## Ga2Hf3 [No. 127]
DFT-PBEsol results
modulus of rigidity: 76 GPa
Young's modulus (Y): 192 GPa

## Hf2AlSi2 [Immm]
DFT-r2SCAN results
modulus of rigidity: 88 GPa
Young's modulus (Y): 220 GPa

## In2ZnSeS3 [No. 10]
DFT-r2SCAN results
modulus of rigidity: 17 GPa
Young's modulus (Y): 45 GPa

## TiV2O7 [Pa-3]
DFT-r2SCAN results
modulus of rigidity: 39 GPa
Young's modulus (Y): 97 GPa

## In2MgN2 [No. 166]
r2SCAN+rVV10 results
modulus of rigidity: 65 GPa
Young's modulus (Y): 164 GPa

## Na4AgF5 [Immm]
DFT-r2SCAN results
modulus of rigidity: 27 GPa
Young's modulus (Y): 69 GPa

## Al2Zn3Ba [No. 63]
DFT-r2SCAN results
modulus of rigidity: 26 GPa
Young's modulus (Y): 67 GPa

## SnAg3Mg [No. 63]
r2SCAN+rVV10 results
modulus of rigidity: 23 GPa
Young's modulus (Y): 63 GPa

## orthorhombic perovskite barium hafnium sulfide
r2SCAN+rVV10 results
modulus of rigidity: 39 GPa
Young's modulus (Y): 102 GPa

## Cu4MgSc3 [No. 166]
DFT-r2SCAN results
modulus of rigidity: 47 GPa
Young's modulus (Y): 121 GPa

## Ga2InAg3Se6 [No. 82]
r2SCAN+rVV10 results
modulus of rigidity: 14 GPa
Young's modulus (Y): 38 GPa

## In3Sb5O12 [No. 217]
DFT-r2SCAN results
modulus of rigidity: 36 GPa
Young's modulus (Y): 94 GPa

## Ru5TaSc4 [No. 166]
DFT-r2SCAN results
modulus of rigidity: 79 GPa
Young's modulus (Y): 206 GPa

## barium selenite (BaSeO3) [No. 11]
r2SCAN+rVV10 results
modulus of rigidity: 29 GPa
Young's modulus (Y): 74 GPa

## MgSc2O [No. 166]
r2SCAN+rVV10 results
modulus of rigidity: 42 GPa
Young's modulus (Y): 108 GPa

## MoCu6O8 [No. 148]
r2SCAN+U results
modulus of rigidity: 40 GPa
Young's modulus (Y): 111 GPa

## CsCl-type MoTa
DFT-r2SCAN results
modulus of rigidity: 80 GPa
Young's modulus (Y): 217 GPa

## cobalt sulfoantimonide (CoSbS) [No. 198]
r2SCAN+rVV10 results
modulus of rigidity: 96 GPa
Young's modulus (Y): 229 GPa

## In5Se8 [No. 216]
r2SCAN+rVV10 results
modulus of rigidity: 9 GPa
Young's modulus (Y): 24 GPa

## chalcopyrite silver selenogallate
DFT-r2SCAN results
modulus of rigidity: 17 GPa
Young's modulus (Y): 47 GPa

## Ga5Ta2 [No. 127]
DFT-r2SCAN results
modulus of rigidity: 88 GPa
Young's modulus (Y): 214 GPa

## LiGdCl4 [I41/a]
r2SCAN+rVV10 results
modulus of rigidity: 11 GPa
Young's modulus (Y): 32 GPa

## cubic perovskite strontium manganese trioxide
DFT-r2SCAN results
modulus of rigidity: 127 GPa
Young's modulus (Y): 313 GPa

## TiHfSb [No. 62]
DFT-r2SCAN results
modulus of rigidity: 59 GPa
Young's modulus (Y): 153 GPa